strontium zirconium titanium oxide (Sr₂ZrTiO₆) (space group Fm-3m), under biaxial strain of -2% in the (111) plane by r2SCAN → directionally averaged hole effective mass (harmonic mean) 1.233 mₑ, ΔE vs. the undeformed cell 11.32 meV per atom, mean biaxial stress (tension positive) -6.804 GPa